Computed values

Calculations on p-type transport in primitive-mixed CuAu Cu₂ZnSnS₄ with HSE06 + SOC yield a S (600 K, doping 1e+18 cm⁻³) of 670 μV/K, a S (600 K, doping 1e+19 cm⁻³) of 472 μV/K, a S (600 K, doping 1e+20 cm⁻³) of 280 μV/K and a S (600 K, doping 1e+21 cm⁻³) of 119 μV/K.
Calculations on conduction electrons in Ag₂CdSiTe₂Se₂ (C2) with HSE06 + SOC yield a S (600 K, doping 1e+18 cm⁻³) of -328 μV/K, a S (600 K, doping 1e+19 cm⁻³) of -150 μV/K and a S (600 K, doping 1e+20 cm⁻³) of -63 μV/K.
Calculations on p-type transport in BeF₂ (P6₂22) with HSE06 + SOC (remark: The holes are so heavy that they may hop rather than move in bands, which the calculation assumes) yield a S (600 K, doping 1e+18 cm⁻³) of 894 μV/K, a S (600 K, doping 1e+19 cm⁻³) of 695 μV/K, a S (600 K, doping 1e+20 cm⁻³) of 497 μV/K and a S (600 K, doping 1e+21 cm⁻³) of 298 μV/K.
Calculations on p-type transport in ScNbCo₂Bi₂ (Pmn2₁) with HSE06 + SOC yield a S (600 K, doping 1e+18 cm⁻³) of 609 μV/K, a S (600 K, doping 1e+19 cm⁻³) of 412 μV/K, a S (600 K, doping 1e+20 cm⁻³) of 225 μV/K and a S (600 K, doping 1e+21 cm⁻³) of 96 μV/K.